1. WC-type NbN (P-6m2), (11-20) surface, 7.3 Å film: PBE E_vac − EF 4.1 eV [experiment: NbN (phase not stated): work function = 3.92 eV]
2. HfZrS4 (P21/m), In substituting for Zr, 1 in 4: r2SCAN calculated widest band gap in the vicinity of the Fermi level 0.843 eV, calculated E_gap (HOMO-LUMO) 0.000 eV
3. Si₂CSn (I4̄2d, #122): LDA calculated energy gap 0.0 eV
4. TaWMo (Amm2, #38), (010)-oriented surface, 9.0 Å film: vdW-DF-cx (remark: doubtful: it includes the strain energy of another functional's geometry) E_surf 3.4 J/m2
5. Cu, (001) film, about 11 Å thick: rSCAN E_vac − EF 4.7 eV
6. FeCo₂Ni (I4̄m2, #119), (100)-oriented surface, 3.5 Å film: WC calculated energy gap 0.0 eV
7. InSbSe₃ (R3m, #160), 2D sheet, 1 layer: r²SCAN+D3(BJ) average nearest-neighbor distance 2.758 Å, height difference Δz between the highest and lowest atoms 6.556 Å, cell parameter a 3.997 Å
8. BiInSe₃ (R3m, #160): PBE+D3(BJ) ΔEf -0.4 eV atom⁻¹